DFT results

compound, space group, system, method, remark, substitution energy E_sub [eV]
1T-TiS2, -, "P_S center, +1.5% biaxial strain in the (0001) plane, 1/18 doping", vdW-DF2, doubtful: it includes the strain energy of another functional's geometry, 2.36
Al3Ga3As2Sb4, P1, "Sn_Sb center (site 2 of 4), 1 out of 8", DFT (LDA), doubtful: it includes the strain energy of another functional's geometry, 0.72
Mo2SSe2Te, P3m1, "Cl_Te center, +1.6% biaxial strain in the (0001) plane, 1/4 doping", optB86b-vdW, doubtful: it includes the strain energy of another functional's geometry, -0.39
GaInHgTe4, I-4, "Cd_In center, 1 out of 5", r2SCAN+rVV10, doubtful: it includes the strain energy of another functional's geometry, 0.75
Ga6N5P, Cm, "C_N center (site 3 of 5), 1 out of 10", DFT (PBEsol), doubtful, 2.15
HfCo2, Fd-3m, "Ni substituting for Co, 1 in 16", DFT (r2SCAN), doubtful: it includes the strain energy of another functional's geometry, -0.12
NbTiSr2O6, I4/m, "La_Sr center, 1 out of 6", PET-MAD-S 1.6 (machine-learned potential), -, -0.12
Si5C2Ge3, Cm, "Sb_Si center (site 3 of 5), 1 out of 15", PET-OMAD-S (machine-learned potential), -, 1.28